Simulation summary

formula	space group	functional	remark	result
VMnFeIn	F4̄3m	GGA-PBEsol	doubtful	elastic constant C12 151.7 GPa; elastic constant C44 96.44 GPa; maximum local spin moment 1.085 μB; Voigt-Reuss-Hill Poisson ratio ν_VRH 0.314; polycrystalline longitudinal sound velocity 5.914 km/s; transverse wave speed c_T in a polycrystalline solid 3.081 km/s
Co₂NiSn	P4/mmm	GGA-PBEsol	doubtful: it relaxed to a cell whose proportions differ from the given one's by over 8%	elastic constant C12 163.8 GPa; elastic constant C13 155.9 GPa; elastic constant C33 258.6 GPa; elastic constant C44 119.8 GPa; maximum local spin moment 1.027 μB; Voigt-Reuss-Hill Poisson ratio ν_VRH 0.312